| Formula | Space group | Method | Remark | Heat of formation [eV/atom] | observed |
|---|---|---|---|---|---|
| Co₇Ir | P4/mmm, tetragonal | hybrid DFT (HSE06) | doubtful: it includes the strain energy of another functional's geometry | -0.1 | - |
| Fe₃Co₄Mn₃ | P3m1, trigonal | DFT (r2SCAN) | - | 0.2 | - |
| Ru₇Sn₃ | C2/m, monoclinic | DFT-PBEsol | - | 0.2 | - |
| Pt2Te | P63/mmc | DFT (LDA) | doubtful: it includes the strain energy of another functional's geometry | -0.2 | - |
| V₅Pt | C2/m, monoclinic | PET-OMat-S (machine-learned potential) | - | -0.3 | - |
| TeSe₂ | P3̄m1, trigonal | RPA@r2SCAN | - | 0.1 | - |
| Rh₂AgGe | Fm3̄m, cubic | SevenNet-0 (machine-learned potential) | - | -0.1 | - |
| AlB2-type HfB2 | P6/mmm | DFT (LDA) | - | -1.2 | formation enthalpy = -329 kJ/mol, or -1.14 eV/atom (298 K) |
| ordered RuAl₁.₅Ga₀.₅ | C2, monoclinic | TPSS | - | -0.6 | - |
| PbSn₂ZnSe₄ | P4mm, tetragonal | hybrid DFT (HSE06) | doubtful: it includes the strain energy of another functional's geometry | -0.4 | - |
| Au₂GaAsSe₄ | I4̄, tetragonal | PBEsol+D3 | - | 0.0 | - |
| AuI | Cmcm, orthorhombic | PET-OMAD-S+D3(BJ) (machine-learned potential) | - | -0.1 | AuI (P42/ncm): formation enthalpy = 0.0043 eV/atom (298 K) |
| IrPtCuAl3 | Pmm2 | PET-OMat-S (machine-learned potential) | - | -0.2 | - |
| Al5NAs2P2 | R3m | PET-OMat-S (machine-learned potential) | - | -0.5 | - |
| Hg₃Zn₂S₂Te₃ | Imm2, orthorhombic | r2SCAN+SOC | doubtful: it includes the strain energy of another functional's geometry | -0.4 | - |
| ordered Ta₁.₅Nb₀.₅Si | Cmcm, orthorhombic | DFT-PBEsol | - | -0.6 | - |
| Rh3Ni3Cu | Cm | SevenNet-l3i5 (machine-learned potential) | - | 0.0 | - |
| YCuF₆ | R3̄m, rhombohedral | BLYP | doubtful | -2.8 | - |
| Ni₂Cu₇ | Immm, orthorhombic | hybrid DFT (HSE06) | doubtful: it includes the strain energy of another functional's geometry | 0.1 | - |
| CsNa2Au3Sb2 | R-3m | DFT-PBEsol | - | -0.4 | - |
| CsInAs | C2/m, monoclinic | DFT-PBEsol | - | -0.4 | - |
| MoIr | Pmma | DFT (r2SCAN) | - | -0.3 | - |
| Cs₂CuSnTeSe₃ | Cm, monoclinic | optB88-vdW | doubtful: it includes the strain energy of another functional's geometry | -0.7 | - |
| Rh₂AgCu₃ | P4/mmm, tetragonal | AM05 | doubtful: it includes the strain energy of another functional's geometry | 0.1 | - |